First-principles data

amorphous InGaZnO4, O atom (bonded to 2 In and 1 Ga; 2.97 Å from the defect) at an O vacancy (charge 0; the missing O was bonded to 2 Ga and 1 Zn; nearest metals Ga at 1.4 Å, Ga at 1.5 Å, Zn at 2.8 Å, In at 2.9 Å and In at 3.4 Å) / LAK on r2SCAN geometries (remark: such values missed their lab check; a learned potential made the glass; includes a lasting rearrangement of the glass) / C_Q(¹⁷O): 5.36 MHz